Simulation summary

## ordered Hf<sub>0.75</sub>Ti<sub>0.25</sub>SSe, yttrium atom occupying a hafnium lattice site (site 2 of 3) in a sheet, 1-in-9 replacement
N12 results
remark: doubtful
vacuum work function: 5.90 eV

## HfPdCu in P4/mmm, (110) surface, 9.5 Å film
vdW-DF-C09 results
vacuum work function: 4.12 eV

## BaMnFeAs2 in I-4m2, (100) surface, 7.9 Å film
PBEsol results
remark: doubtful
vacuum work function: 3.45 eV

## Ag8Cu in P-1, (100) surface, 9.4 Å film
TM results
vacuum work function: 4.21 eV

## WPd8 in I4/mmm, (100) surface, 8.2 Å film
PBEsol results
vacuum work function: 4.97 eV

## CuAl5 in Pmmm, (110) surface, 9.0 Å film
PBEsol results
vacuum work function: 3.94 eV

## ZrNb<sub>2</sub>MoN<sub>4</sub>(11-20) slab in P3m1, No. 156, 6.0 Å thick film
LDA results
vacuum work function: 3.58 eV

## La2PtSn2 in C2/m, (010) surface, 7.0 Å film
rev-vdW-DF2 results
vacuum work function: 3.62 eV

## RuCoNi(110) slab in I4mm, No. 107, 10.8 Å thick film
HSE06 results
remark: doubtful
vacuum work function: 4.26 eV

## Ti5AlSb2 in I4/mcm, (101) surface, 9.2 Å film
BEEF-vdW results
vacuum work function: 4.03 eV

## ZrRuIn(110) slab in Cmcm, No. 63, 8.1 Å thick film
HSE06 results
vacuum work function: 3.27 eV

## Zr<sub>2</sub>TiZn<sub>3</sub>, slab model of the (101) surface, film thickness ~12 Å, {310}-oriented with respect to the parent cubic axes, Mg in place of the outermost Zn
r2SCAN results
remark: doubtful: the cells may be in different spin or electronic states, so their differences needn't come from the stated change
vacuum work function: 3.34 eV

## MgSn<sub>2</sub>Sb<sub>2</sub>(100) slab in Cmc2<sub>1</sub>, No. 36, 9.5 Å thick film
PBEsol results
vacuum work function: 3.95 eV

## ordered ScTe<sub>0.5</sub>Se<sub>0.5</sub>(11-20) slab in P-6m2, No. 187, 5.8 Å thick film
v2-sregTM results
vacuum work function: 3.35 eV

## Cs2TaBr2I4 in C2/m, (110) surface, 19.3 Å film
PBEsol results
vacuum work function: 3.78 eV

## Ir<sub>2</sub>PtNiAl<sub>4</sub>(110) slab in P4mm, No. 99, 8.3 Å thick film
r2SCAN results
vacuum work function: 5.00 eV